First-principles data

compound  space group  system  method  remark  result
LiNbO3-type MgTiO₃  R3c, rhombohedral  molybdenum-for-titanium substitution, 1 out of 8  PBEsol  -  total spin moment m_s of the cell 1.999 μB; maximum local spin moment 1.359 μB
copper cobalt iridium sulfide Cu₂CoIrS₄  Pm, monoclinic  -  PBEsol  -  cell volume per atom 17 Å3/atom
barium cadmium arsenide Ba₂Cd₂As₃  C2/m, monoclinic  zinc-for-cadmium substitution (site 2 of 2), 1 out of 12  r2SCAN  -  cell parameter a 17.32 Å; unit-cell parameter b 4.570 Å; c lattice constant 12.79 Å; average of the 4 shortest interatomic distances from the doping site 2.660 Å; relative change in volume per atom -0.737 %
intermetallic Pd₃Al  I4/mcm, tetragonal  -  PET-OMat-S (machine-learned potential)  -  elastic modulus C44 53.23 GPa; Poisson's ratio ν_H in the Hill approximation 0.369; longitudinal wave velocity of the polycrystalline aggregate 4.741 km/s; isotropic aggregate V_S 2.163 km/s; Debye temperature from elastic constants 294.7 K
Y₄AsSe₃  I4/mmm, tetragonal  phosphorus-for-selenium substitution (site 1 of 2), 1 out of 12  PBEsol  -  energy of substitution 0.1 eV
Cs₂Sb₂Al₂O₇  P3̄m1, trigonal  rubidium-for-cesium substitution, 1 out of 6  r2SCAN+rVV10  -  calculated largest eigenvalue gap in the neighborhood of the Fermi level 3.936 eV; calculated ε(lowest unoccupied) − ε(highest occupied) 3.936 eV
ScHf2NiCu2Al3  Amm2  -  PBEsol  -  density of states N(E) averaged over approximately E_F ± 0.4 eV 0.610 states/eV per atom
chromium hafnium carbide Cr₂Hf₂C₃  R3m, rhombohedral  -  SevenNet-l3i5 (machine-learned potential)  doubtful: it relaxed to a cell whose proportions differ from the given one's by over 8%  ΔE_f -0.4 eV per atom
Cd₄ZnSeTe₄  I4̄m2, tetragonal  gallium-for-cadmium substitution (next to 4 Te), 1 out of 20  r2SCAN  -  cell parameter a 4.505 Å; c lattice constant 32.04 Å; average of the 4 shortest interatomic distances from the doping site 2.740 Å; relative change in volume per atom 0.008 %
HfZr₂TiS₄O₄  C2, monoclinic  -  SCAN  -  hole effective mass m_h* harmonically averaged over directions 0.352 m₀
EuFeO3  Pnma  (100) surface, 10.7 Å film  PBEsol  not the ground state  magnetic moment per atom 2.0 Bohr magnetons per atom
francium hafnium telluride Fr₄HfTe₄  I4̄2m, tetragonal  (110) surface plane, film 10.9 angstroms in thickness  HSE06  doubtful: it includes the strain energy of another functional's geometry  surface formation energy 0.2 J/m^2
intermetallic HfTiAuCu(110)  P4mm, tetragonal  film 9.3 angstroms in thickness  HISS  -  calculated energy gap 0.0 eV
Ti₃Si₅C₈  Pm, monoclinic  neutral carbon vacancy defect (site 6 of 8), supercell size: 32 atoms, reference: pure elements  HSE06  doubtful: it includes the strain energy of another functional's geometry  ΔE_f 2.2 eV
magnesium tin fluoride MgSnF₆  R3̄, rhombohedral  (112̄0) surface plane, film 13.3 angstroms in thickness  OFR2  -  EA 4.4 eV
intermetallic MnPdNiAu  I4̄m2, tetragonal  lithium-for-nickel substitution, 1 out of 8  r2SCAN+rVV10  doubtful  density of states N(E) averaged over approximately E_F ± 0.4 eV 0.625 states/eV per atom; spin polarization around the Fermi energy -6.55 %; total spin moment m_s of the cell 0.952 μB; maximum local spin moment 4.192 μB
Si₂GeSn(100)  Ama2, orthorhombic  12.1 Å slab, dangling bonds saturated with H  HSE06  -  valence band maximum below the vacuum level 4.7 eV
titanium silver sulfide Ti₃Ag₃S₈  R3̄m, rhombohedral  -  r2SCAN  -  highest phonon frequency at q = 0 for the cell used in the calculation 368.5 1/cm
NiTi  Pnma  Mo substituting for Ti, 1 in 16  PBEsol  -  energy of substitution 1.1 eV
intermetallic Mg₃PdAu(010)  Cmcm, orthorhombic  film 7.9 angstroms in thickness  r2SCAN+rVV10  -  work function 3.3 eV
intermetallic Ni₆AuZn₅(001)  P2/m, monoclinic  film 6.2 angstroms in thickness  r2SCAN+rVV10  doubtful: the cell's symmetry or starting geometry may have kept it from a lower structure  surface formation energy 2.1 J/m^2
LaAuCuGa2  Cmme  Zn substituting for Au, 1 in 6  AM05  -  density of states N(E) averaged over approximately E_F ± 0.4 eV 0.533 states/eV per atom
hafnium tungsten iridium oxide Hf₂WIrO₈  Cmmm, orthorhombic  -  GAM  doubtful  maximum local spin moment 0.197 μB
Cs4Au2AsSb  Amm2  -  HSE06  -  calculated largest eigenvalue gap in the neighborhood of the Fermi level 1.585 eV; calculated ε(lowest unoccupied) − ε(highest occupied) 1.585 eV